Simulation summary

Q: What does r2SCAN+rVV10 with HSE06 band edges give for Mo3B2(100) (P4/mbm) on top of Li2Te(110) (Fm-3m) (remark: this method failed a lab check: a barrier's change between two metals on one substrate)?
A: The electron injection barrier is 1.11 eV and the hole injection barrier is 1.81 eV.

Q: What does r2SCAN+rVV10 give for the MgO2H2(0001) (P-3m1)/BaMg2Bi2(0001) (P-3m1) interface?
A: The interfacial work of separation is 0.528 J/m2, the smallest cross-interface atomic separation is 2.13 Å and the dipole-induced potential shift at the interface is -2.98 eV.

Task: estimate the r2SCAN+rVV10 result for the SrSnO3(001) (Pnma)/GaAs(110) (F-43m) interface.
Answer: interfacial work of separation 1.37 J/m2, smallest cross-interface atomic separation 1.95 Å and dipole-induced potential shift at the interface -1.19 eV

Task: estimate the r2SCAN with HSE06 band edges result for Tb on Cd2SeTe(001) (remark: this method failed a lab check: a barrier's change between two contacts on one III–V crystal; this method failed a lab check: a barrier's change between two nitrides or other such compounds on Si or Ge; 4f levels left out).
Answer: electron injection barrier -0.154 eV and hole injection barrier 1.25 eV

Task: estimate the r2SCAN+rVV10 result for LiGe2N3 (Cmc21) (partner: Ag(111)).
Answer: work of adhesion to Ag(111) (r2SCAN+rVV10) 1.24 J/m2, ratio of work of adhesion to work of cohesion for the interface with Ag(111) (DFT, r2SCAN+rVV10) 0.53 and Ag(111) interface energy σ_int from r2SCAN+rVV10 1.65 J/m2

Q: What does HSE06 + SOC give for the In0.3125Ga0.6875As0.5625Sb0.4375–Al0.75In0.25As heterointerface (substrate: Al0.75In0.25As(001))?
A: The conduction band discontinuity ΔE_c (positive if higher in Al0.75In0.25As) is 0.434 eV, the valence band discontinuity ΔE_v (positive if higher in In0.3125Ga0.6875As0.5625Sb0.4375) is 1.03 eV, the computed band gap of In0.3125Ga0.6875As0.5625Sb0.4375 is 0.466 eV and the computed band gap of Al0.75In0.25As is 1.93 eV.

Task: estimate the r2SCAN+rVV10 result for the AgInSe2(110) (I-42d)/CdSe(110) (F-43m) interface.
Answer: interfacial work of separation 0.888 J/m2, smallest cross-interface atomic separation 2.61 Å and dipole-induced potential shift at the interface 0.109 eV

Q: What does r2SCAN give for the Ir6TaEr(201) surface (P4/mmm, #123)?
A: The E_surf is 2.47 J/m2.

Task: estimate the r2SCAN+rVV10 result for the SrSe(100) (Fm-3m)/RbN3(001) (I4/mcm) interface.
Answer: interfacial work of separation 0.506 J/m2, smallest cross-interface atomic separation 2.73 Å and dipole-induced potential shift at the interface 0.313 eV

Experimentally, the interface of GaN with HfO2 has a valence band offset of 0.3 eV (in size) and a conduction band offset of 0.9 eV (HfO2's edge is the higher, PEALD HfO2, XPS).
Task: estimate the r2SCAN+rVV10 with HSE06 band edges result for the HfO2(100) (P42/nmc)/GaN(110) (F-43m) heterojunction.
Answer: valence band discontinuity ΔE_v (positive if higher in HfO2) -1.29 eV and conduction band discontinuity ΔE_c (positive if higher in HfO2) 2.01 eV

Task: estimate the r2SCAN+rVV10 with HSE06 band edges result for P63mc ZnO(10-10) on C2/c BiVO4(11-1).
Answer: valence band discontinuity ΔE_v (positive if higher in ZnO) -0.0818 eV and conduction band discontinuity ΔE_c (positive if higher in ZnO) -0.699 eV

Task: estimate the r2SCAN+rVV10 with HSE06 band edges result for the SnS/arsenene vdW heterojunction.
Answer: conduction band discontinuity ΔE_c (positive if higher in SnS) 0.542 eV

Task: estimate the r2SCAN+rVV10 with HSE06 band edges result for the CdF2(110) (Fm-3m)/AlN(11-20) (P63mc) heterojunction.
Answer: valence band discontinuity ΔE_v (positive if higher in CdF2) -2.22 eV and conduction band discontinuity ΔE_c (positive if higher in CdF2) -2.64 eV

Task: estimate the r2SCAN+rVV10 result for P21/m MoTe2(001) on Fm-3m Li2Te(111) (remark: this method failed a lab check: work of separation).
Answer: interfacial work of separation 0.267 J/m2

Q: What does r2SCAN+rVV10 give for the WC(10-10) (P-6m2)/InN(10-10) (P63mc) interface?
A: The smallest cross-interface atomic separation is 1.35 Å and the dipole-induced potential shift at the interface is 0.870 eV.

Q: What does r2SCAN+rVV10 with HSE06 band edges give for the HfSeS/WS2 vdW heterojunction?
A: The conduction band discontinuity ΔE_c (positive if higher in HfSeS) is -0.915 eV.

Q: What does r2SCAN+rVV10 with HSE06 band edges give for the BaTiO3(11-20) (R3m)/LaTaO4(100) (P21/c) heterojunction?
A: The valence band discontinuity ΔE_v (positive if higher in BaTiO3) is 0.0684 eV and the conduction band discontinuity ΔE_c (positive if higher in BaTiO3) is -1.26 eV.

Task: estimate the r2SCAN+rVV10 with HSE06 band edges result for Fe(110) on ZrO2(110) (polar orthorhombic hafnia structure).
Answer: electron injection barrier 1.84 eV

Q: What does r2SCAN+rVV10 give for the ZrO2(100) (P42/nmc)/MgF2(110) (P42/mnm) interface?
A: The interfacial work of separation is 0.934 J/m2, the smallest cross-interface atomic separation is 2.04 Å and the dipole-induced potential shift at the interface is -1.14 eV.

Q: What does r2SCAN give for Rh on BP(110)?
A: The γ_int is -0.119 J/m2.

Task: estimate the r2SCAN+rVV10 result for the TiAl(110) (P4/mmm)/Zr3Te(100) (I-4) interface.
Answer: interfacial work of separation 2.54 J/m2, smallest cross-interface atomic separation 2.53 Å and work function difference (TiAl minus Zr3Te) 1.05 eV

Q: What does HSE06 + SOC give for GaAs0.5Sb0.5/In0.25Al0.75As on In0.21Ga0.79As(001)?
A: The conduction band discontinuity ΔE_c (positive if higher in In0.25Al0.75As) is 0.166 eV, the valence band discontinuity ΔE_v (positive if higher in GaAs0.5Sb0.5) is 0.933 eV, the computed band gap of GaAs0.5Sb0.5 is 0.833 eV and the computed band gap of In0.25Al0.75As is 1.93 eV.

Task: estimate the r2SCAN+rVV10 result for Fm-3m ScSb(100) on Fm-3m NdS(100).
Answer: interfacial work of separation 1.46 J/m2, smallest cross-interface atomic separation 2.72 Å and work function difference (ScSb minus NdS) 1.89 eV

Q: What does r2SCAN+rVV10 with HSE06 band edges give for the KMgF3(110) (Pm-3m)/Sr2In2O5(100) (Ima2) heterojunction?
A: The valence band discontinuity ΔE_v (positive if higher in KMgF3) is -4.68 eV and the conduction band discontinuity ΔE_c (positive if higher in KMgF3) is 2.82 eV.

Task: estimate the r2SCAN+rVV10 with HSE06 band edges result for the ZnO(11-20) (P63mc)/FeS2(100) (Pa-3) heterojunction.
Answer: valence band discontinuity ΔE_v (positive if higher in ZnO) -0.865 eV and conduction band discontinuity ΔE_c (positive if higher in ZnO) -0.583 eV

Q: What does r2SCAN+rVV10 with HSE06 band edges give for Ti2AlC(0001) (P63/mmc) on top of CuBSe2(101) (I-42d) (remark: this method failed a lab check: a barrier's change between two metals on one substrate)?
A: The electron injection barrier is 1.25 eV and the hole injection barrier is 1.09 eV.

Q: What does r2SCAN+rVV10 with HSE06 band edges give for the CuI(110) (F-43m)/CdS(11-20) (P63mc) heterojunction?
A: The valence band discontinuity ΔE_v (positive if higher in CuI) is 1.42 eV and the conduction band discontinuity ΔE_c (positive if higher in CuI) is 1.78 eV.

Task: estimate the HSE06 + SOC result for In0.375Ga0.625As/AlAs0.8125Sb0.1875 on In0.25Ga0.75As(001).
Answer: conduction band discontinuity ΔE_c (positive if higher in AlAs0.8125Sb0.1875) 0.547 eV, valence band discontinuity ΔE_v (positive if higher in In0.375Ga0.625As) 0.331 eV, computed band gap of In0.375Ga0.625As 0.770 eV and computed band gap of AlAs0.8125Sb0.1875 1.65 eV

Task: estimate the r2SCAN result for Pa2HfSiN2 (I41/amd).
Answer: bulk modulus B 200 GPa

Task: estimate the r2SCAN+rVV10 result for I-42d AgAlTe2(101) on F-43m CdTe(100), fit 2.
Answer: interfacial work of separation 0.610 J/m2, smallest cross-interface atomic separation 2.58 Å and dipole-induced potential shift at the interface -0.562 eV

Task: estimate the r2SCAN+rVV10 with HSE06 band edges result for the TiO2(110) (P42/mnm)/HfSiO4(101) (I41/amd) heterojunction, coincidence cell 3.
Answer: valence band discontinuity ΔE_v (positive if higher in TiO2) -0.208 eV and conduction band discontinuity ΔE_c (positive if higher in TiO2) -4.12 eV

Q: What does r2SCAN+rVV10 give for the RuO2(100) (P42/mnm)/LaAlO3(10-14) (R-3c) interface (remark: this method failed a lab check: work of separation)?
A: The interfacial work of separation is 2.44 J/m2.